Computed values

HSE06+D3 predicts that Bi4TeS5 [#31] has an E_mix (ref. Bi2S3 and Bi2Te3, both Pnma) of 28.31 meV/atom.
LDA predicts that neutral V_Te in Cd3ZnSe3Te [#160] (relative to the pure elements, supercell of 32 atoms) (remark: doubtful: it includes the strain energy of another functional's geometry) has a formation energy of 2.95 eV.